{"formula": "Li2Y2IBr7", "sg": "Cm", "xc": "HSE06+D3", "energy of mixing from LiYI4 and LiYBr4 in the P2/m structure [meV/atom]": 3.080}
{"formula": "LiYI₂Br₂", "sg": "P2/m, No. 10", "xc": "r2SCAN+D3(BJ)", "energy of mixing from LiYI4 and LiYBr4 in the P2/m structure [meV/atom]": 2.933}